DFT results

Ru thermal ALD on Ru(0001) with RuH2(PF3)4 as the precursor and CH3OH as the co-reactant, doses: 10 Pa for 2 s then 100 Pa for 10 s, with 5 s purges by a mean-field microkinetic model on rev-vdW-DF2 (worse than guessing on published processes) (remark: this model missed its lab check; unlimited, CVD-like growth from an endless supply of gas, with solid C favoured) -> net GPC (Ru, 400 °C) 0.40 atoms/nm²